Simulation summary

non-crystalline In–Ga–Zn oxide with [In]:[Ga]:[Zn] = 1:4:1, O atom (bonded to 1 In, 1 Ga and 1 Zn at 1.84 to 2.26 Å), defect-free, melt-quenched sample 5 / LAK on r²SCAN geometries (remark: such values missed their lab check; a learned potential made the glass) / ¹⁷O NMR quadrupolar coupling parameter C_Q 4.84 MHz
a-GaZnO (Ga:Zn = 1:2), O atom (bonded to 1 Ga and 3 Zn; 3.11 Å from the defect) at an O vacancy holding one H (charge -1; as H on metal; the missing O was bonded to 4 Zn; nearest metals Zn at 1.8 Å, Zn at 1.8 Å, Zn at 2.0 Å, Zn at 2.2 Å and Ga at 3.1 Å) / LAK on r²SCAN geometries (remark: such values missed their lab check; a learned potential made the glass; it may ionize in a larger cell; metals trap two of the electrons, and in HSE06 such forms are almost never as stable as charge +1) / ¹⁷O NMR quadrupolar coupling parameter C_Q 3.86 MHz
a-GaZnO (Ga:Zn = 5:1), O atom (bonded to 2 Ga and 1 Zn at 1.81 to 2.02 Å), defect-free, melt-quenched sample 4 / r²SCAN with semicore states (remark: such values missed their lab check; a learned potential made the glass) / ¹⁷O NMR quadrupolar coupling parameter C_Q 5.31 MHz
a-InZnO (In:Zn = 1:2), O atom (bonded to 1 In and 3 Zn; 3.45 Å from the defect) at an O vacancy (charge +2; the missing O was bonded to 3 Zn; nearest metals Zn at 2.1 Å, Zn at 2.2 Å, Zn at 2.8 Å, Zn at 2.8 Å and Zn at 3.2 Å) / r²SCAN (remark: such values missed their lab check; a learned potential made the glass; the sign means little, as η is near 1) / ¹⁷O NMR quadrupolar coupling parameter C_Q -1.50 MHz / EFG tensor asymmetry 0.92